DFT results

1T-vanadium(IV) selenide in P-3m1
functional: r2SCAN+rVV10
average volume per atom: 20.6 A^3/atom

Y4ZrRh5 in P4/mmm
functional: r2SCAN meta-GGA
average volume per atom: 19.5 A^3/atom

BiInO2 in R-3m
functional: r2SCAN+rVV10
average volume per atom: 16.6 A^3/atom

Zn4BeS5 in I-4m2
functional: r2SCAN+rVV10
average volume per atom: 18.3 A^3/atom